compound, symmetry, case, functional, remark, static dielectric constant ε_0, experiment
Be₄RbAs₃, "P4/mmm, tetragonal", -, GGA-PBEsol, doubtful, 15.6, -
Rb2TeO2F4, I4/m, -, r2SCAN+D3(BJ), -, 4.8, -
AgRb2GaF6, P-3m1, -, r²SCAN, -, 5.3, -
LaBa₂AsO₆, "C2/m, monoclinic", -, GGA-PBEsol, -, 25.9, -
LiIBr₂, "P6₃/mmc, hexagonal", -, GGA-PBEsol, doubtful, 12.3, -
strontium diphosphate (Sr₂P₂O₇), "C2/m, monoclinic", "[001], [010] shear strain component = +3.38%", r2SCAN+D4, -, 8.3, "unstrained Sr2P2O7 (α, Pnma): static permittivity = 7.1 (ceramic, microwave frequency)"
Zn₃MgNa₂K₂P₄, "Fmm2, orthorhombic", -, r²SCAN, -, 14.4, -
BaSnN2, I-42d, -, GGA-PBEsol, -, 18.7, -
FrNaHgS2, I-4m2, -, GGA-PBEsol, doubtful, 15.6, -
AgAcOSe, "P4/nmm, tetragonal", "(110) in-plane biaxial strain of +1.5%, no out-of-plane cell relaxation", r2SCAN+D3(BJ), -, 20.4, -
gurimite (barium orthovanadate), -, at a pressure of 8 GPa, GGA-PBEsol, -, 18.1, "Ba3V2O8 (R-3m) at ambient pressure: static permittivity = 13 (ceramic, at microwave frequency)"
Zn₄O₃S, "I-42m, tetragonal", at a pressure of 4 GPa, r²SCAN, -, 9.2, -